* orthorhombic Ta3N5 [Cmcm], substitutional Sr on the Ta site (Sr_Ta), substitutional on Wyckoff letter c (multiplicity 4), nitrogen coordination number 6, mean neighbour distance 2.08 Å: r2SCAN (remark: this charge state isn't settled) distance from the Sr atom to its nearest neighbour, N (charge +1) 2.39 Å, displacement of the Sr atom from the lattice site (charge +1) 0.46 Å, distance from the Sr atom to its nearest neighbour, N (charge 0) 2.36 Å, displacement of the Sr atom from the lattice site (charge 0) 0.38 Å